Calculated properties

aqueous-phase ligand exchange between [B(OH)3] and H4SiO4 yielding [B(H3SiO4)(OH)2] + H2O, ligand, in any protonation state: silicate
functional: r2SCAN-D4/SMD//B3LYP-D4 with 12 explicit outer waters
remark: not checked against measurements, and ωB97M-V/SMD's mean absolute error on binding constants is 1.8 log units
decadic logarithm of Keq at 25 °C: 0.0

aqueous ligand exchange reaction [GeF4(OH)2]²⁻ + HF → [GeF5(OH)]²⁻ + H2O
functional: ωB97M-V/SMD//B3LYP-D4 with no outer waters
remark: not checked against measurements, and ωB97M-V/SMD's mean absolute error on binding constants is 8.1 log units
decadic logarithm of Keq at 25 °C: 9.4
standard reaction free energy ΔG° at 25 °C: -53.8 kJ mol⁻¹